We ran r²SCAN+rVV10 on HI [C2/c] and found that its density-of-states mass of conduction electrons is 0.71 m₀, its NC (300 K) is 1.5e+19 cm^-3, its gap to the next-higher conduction band is 0.53 eV, its effective mass of a hole (m*h) is 1.1 m₀, its hole density-of-states effective mass is 1.4 m₀ and its effective density of states at the valence band edge at 300 K is 4.3e+19 cm^-3.
When NaLi2AlH6 [R3] is calculated with r²SCAN, the absolute value of eQV_zz/h at the aluminum nucleus is 0.033 MHz and the highest-frequency Al NQR line is 0.010 MHz.